DFT results

- Mg3TiTa3N8 (#166): r2SCAN absorption of a small sphere in water (400 to 700 nm) 4.7 μm²/μm³, absorption of a small sphere in water (700 to 1350 nm) 9.6 μm²/μm³
- La2Ni4Ga3Sn (P-4m2): r2SCAN absorption of a small sphere in water (400 to 700 nm) 22 μm²/μm³, absorption of a small sphere in water (700 to 1350 nm) 5.7 μm²/μm³
- BaCa2Zn2Ge2 (#166): r2SCAN absorption of a small sphere in water (400 to 700 nm) 12 μm²/μm³, absorption of a small sphere in water (700 to 1350 nm) 6.5 μm²/μm³
- CrNi2Pd (P4/mmm): r2SCAN absorption of a small sphere in water (400 to 700 nm) 12 μm²/μm³, absorption of a small sphere in water (700 to 1350 nm) 3.1 μm²/μm³
- BaGaSi (P-6m2): r2SCAN absorption of a small sphere in water (400 to 700 nm) 12 μm²/μm³, absorption of a small sphere in water (700 to 1350 nm) 7.6 μm²/μm³
- Sc6CoIn2 (#189): r2SCAN absorption of a small sphere in water (400 to 700 nm) 18 μm²/μm³, absorption of a small sphere in water (700 to 1350 nm) 5.9 μm²/μm³
- Sc3PtIn2 (#65): r2SCAN absorption of a small sphere in water (400 to 700 nm) 16 μm²/μm³, absorption of a small sphere in water (700 to 1350 nm) 5.5 μm²/μm³
- Sr3RhTi2O9 (P-3m1): r2SCAN absorption of a small sphere in water (400 to 700 nm) 4.7 μm²/μm³, absorption of a small sphere in water (700 to 1350 nm) 0.89 μm²/μm³
- CsCl-type LaAs: r2SCAN+rVV10 absorption of a small sphere in water (400 to 700 nm) 6.0 μm²/μm³, absorption of a small sphere in water (700 to 1350 nm) 6.2 μm²/μm³
- Cu7Zn3 (#12): r2SCAN absorption of a small sphere in water (400 to 700 nm) 28 μm²/μm³, absorption of a small sphere in water (700 to 1350 nm) 0.60 μm²/μm³
- ScCu12 (#139): r2SCAN absorption of a small sphere in water (400 to 700 nm) 17 μm²/μm³, absorption of a small sphere in water (700 to 1350 nm) 3.0 μm²/μm³
- Sc2GaS4 (#227): r2SCAN absorption of a small sphere in water (400 to 700 nm) 2.4 μm²/μm³, absorption of a small sphere in water (700 to 1350 nm) 15 μm²/μm³
- Ca2RhAs2 (#12): r2SCAN absorption of a small sphere in water (400 to 700 nm) 19 μm²/μm³, absorption of a small sphere in water (700 to 1350 nm) 7.5 μm²/μm³
- Sr2CuO4 (I4/mmm): r2SCAN absorption of a small sphere in water (400 to 700 nm) 44 μm²/μm³, absorption of a small sphere in water (700 to 1350 nm) 14 μm²/μm³
- La2Ni4CuGe3 (P-4m2): r2SCAN absorption of a small sphere in water (400 to 700 nm) 20 μm²/μm³, absorption of a small sphere in water (700 to 1350 nm) 6.9 μm²/μm³
- Ca3Pd2Au (#123): r2SCAN absorption of a small sphere in water (400 to 700 nm) 39 μm²/μm³, absorption of a small sphere in water (700 to 1350 nm) 3.3 μm²/μm³